We ran r²SCAN+rVV10 on rev-vdW-DF2 geometries on an ordered monolayer of the sulfonic acid C18H38O3S (R-SO3H → RSO3* + ½ H2, R = octadecyl) on unmodified silver (111) (Γ = 3.47 molecules nm⁻², 1/cell) (remark: not checked against measurements) and found that its grafting energy per molecule from the vapour onto the ungrafted surface (favourable when negative) is -2.48 eV and its substrate workfunction (WF) before SAM deposition is 4.57 eV.
We ran r²SCAN with a full core hole on an O atom (neighbours Ga at 1.92 Å (which has 4 O), Zn at 1.94 Å (4 O), Zn at 2.00 Å (4 O), Zn at 2.16 Å (4 O)) in amorphous GaZnO_x (Ga/Zn = 2/1) (pristine, quenched model 4, 1 eV broadening, energies calibrated against the measured ZnO peak) (remark: not checked against measurements; a learned potential made the glass) and found that its O K-edge σ_abs at peak 1 of 4 is 1.21 Mb, its σ_peak (O K-edge, 2nd of 4 peaks) is 0.72 Mb, its O K-edge XANES peak cross-section (peak 3 of 4) is 0.55 Mb and its O K-edge XAS intensity at the top of peak 4 of 4 (as a cross section) is 0.49 Mb.
When Osᵢ diffusion in N5 Ta4 (I4/m) is calculated with optB86b-vdW on r²SCAN geometries (remark: not checked against measurements), the energy barrier for migration parallel to [001] is 4.13 eV, the upper bound on the 3D migration barrier is 4.45 eV and the highest saddle-point energy along the Os diffusion path relative to bulk Os is 8.67 eV.
We ran DFT-PBEsol on the band of the torsion of CH3 bonded to C (mixed with the skeletal bend at N bonded to two C and Si; one mode per cell) at the reacting site before the step O-SiH2(NEt2)* + H2O → O-SiH2(OH)* + HNEt2 (earlier: SiH2(NEt2)2 binds at O-H and loses NEt2 as HNEt2) on amorphous InGaZnO₄ surface model (OH coverage = 6.9 nm⁻²) (cell area 1.2 nm²) (remark: not checked against measurements; one small patch, and a learned potential made the glass; rough, from few k-points) and found that its total in-plane IR intensity per cell (both components added) is 7.9 km/mol.